{"formula": "YNiSb0.743Bi0.257", "sg": "F-43m, no. 216", "case": "random substitutional alloy", "xc": "HSE06", "calculated band-gap energy [eV]": 0.4}
{"formula": "orthorhombic InScS3", "sg": "Cmc21, no. 36", "case": "In(Sc) defect, at the allowed chemical potentials that minimize its formation energy", "xc": "r2SCAN+rVV10 with HSE06 band edges", "formation energy E_f of the defect with charge +2 for a Fermi level at the top of the valence band [eV]": 0.52, "formation energy E_f of the defect with charge 0 for a Fermi level at the top of the valence band [eV]": -0.08, "formation energy E_f of the defect with charge -1 for a Fermi level at the top of the valence band [eV]": 2.70, "formation energy E_f of the defect with charge -2 for a Fermi level at the top of the valence band [eV]": 5.78}
{"formula": "Ga3O3(PO4)", "sg": "R3m", "case": "V on Ga's site", "xc": "r2SCAN with HSE06 band edges", "E(2+/+) - E_VBM [eV]": 1.67, "E_CBM - E(2+/+) [eV]": 3.76, "E(+/0) - E_VBM [eV]": 3.11, "E_CBM - E(+/0) [eV]": 2.33}
{"formula": "monoclinic RuPS", "sg": "P21/c, no. 14", "case": "N(S) defect", "xc": "r2SCAN with HSE06 band edges", "unpaired electron count at charge +1": 0.00, "unpaired electron count at charge 0": 1, "unpaired electron count at charge -1": 0.00}
{"formula": "orthorhombic CaZrO3", "sg": "Pnma", "case": "Cl on O's site, site 4c at 0.46 0.25 0.61, in the growth that favours it most", "xc": "r2SCAN with HSE06 band edges", "remark": "further charges may be stable", "formation energy E_f of the defect with charge +1 for a Fermi level at the top of the valence band [eV]": -2.44, "formation energy E_f of the defect with charge 0 for a Fermi level at the top of the valence band [eV]": 2.97}
{"formula": "monoclinic AgK2As3Se6", "sg": "P21/c, no. 14", "case": "H(i) defect, at the allowed chemical potentials that minimize its formation energy", "xc": "r2SCAN+rVV10 with HSE06 band edges", "energy of defect formation with the Fermi level at the gap centre [eV]": 1.28}
{"formula": "trigonal Cu2Mg2Sr3P4", "sg": "P-3m1, no. 164", "case": "(10-10) slab, terminated by half a plane of Sr over MgCuP2", "xc": "r2SCAN", "remark": "The ionisation energy lies outside the usual range, so it may be wrong", "γ_surf [J/m²]": 1.1}
{"formula": "monoclinic Sc2Se2S", "sg": "C2/m, no. 12", "case": "(1 0 -1) slab, terminated by Sc2Se2S over Sc2Se2S, from the bulk band edges", "xc": "HSE06", "VBM depth below vacuum [eV]": 5.8}
{"formula": "trigonal CsK2HoP2O8", "sg": "P-3m1, no. 164", "case": "Mg(Ho) defect", "xc": "r2SCAN with HSE06 band edges", "remark": "further charges may be stable", "emission FWHM at 300 K for electron capture in charge state 0 [eV]": 0.79}
{"formula": "triclinic VC2O6", "sg": "P-1, no. 2", "xc": "r2SCAN+U+rVV10", "layer thickness d (between outermost atomic centres) [Å]": 2.29, "layer-to-layer distance in the crystal [Å]": 4.81, "d_min (interlayer, atom to atom) [Å]": 3.02}
{"formula": "baddeleyite-type HfO2", "case": "Lu(Hf)–Y(Hf) complex", "xc": "HSE06", "remark": "the host may rearrange around Lu_Hf–Y_Hf(+1)", "μ_spin(q = +1) [Bohr magnetons]": 1}
{"formula": "chalcopyrite CuBS2", "case": "Be(B) defect, at the allowed chemical potentials that minimize its formation energy", "xc": "r2SCAN with HSE06 band edges", "energy of defect formation with the Fermi level at the gap centre [eV]": -0.31}
{"formula": "orthorhombic CuBa2F6", "sg": "Cmce, no. 64", "case": "(1 1 0) slab, terminated by F over Ba", "xc": "r2SCAN", "μ_loc (topmost Cu atoms) [Bohr magnetons]": 0.74}
{"formula": "rhombohedral Rh3Y2Ge", "sg": "R-3m, no. 166", "case": "(0001) slab, terminated by half a plane of Ge over Y", "xc": "r2SCAN", "work function Φ [eV]": 3.0}
{"formula": "orthorhombic BaSi2O5", "case": "V(Ba) defect, at the allowed chemical potentials that minimize its formation energy", "xc": "r2SCAN with HSE06 band edges", "energy of defect formation with the Fermi level at the gap centre [eV]": 1.96}
{"formula": "α-Al2O3", "case": "Ge(Al)–Si(Al) complex", "xc": "PBE0", "E(2+/0) - E_VBM [eV]": 5.49, "E(0/2−) - E_VBM [eV]": 7.05}